{"compound": "C dangling bond (backed by three C, a C on a Si site of the top layer) with P in place of the C near the interface of SiO2 on the polar faces of 4H-SiC (model 4)", "system": "in the 4H-SiC, 1.1 Å away from interface 1 with SiO2, Si face (0001)", "method": "HSE", "remark": "one site in one model; this method missed its lab check", "ε(+1/0) − E_VBM, 4H-SiC [eV]": 0.70}